Calculated properties

r2SCAN+rVV10 run on hexagonal AgKTe (space group #194) finished: mean Bader basin volume (K) = 21.2 Å³, mean Bader basin volume (Ag) = 27.4 Å³, mean Bader basin volume (Te) = 43.5 Å³